First-principles data

| crystal | space group | functional | result |
|---|---|---|---|
| AgTeO2F | P2_1/m | r²SCAN+rVV10 | computed least direct gap 1.79 eV; computed band gap with spin-orbit coupling 1.74 eV |
| C9H16N3O2P | P2_1 | r²SCAN+rVV10 | mean electron effective mass 5.60 m_e |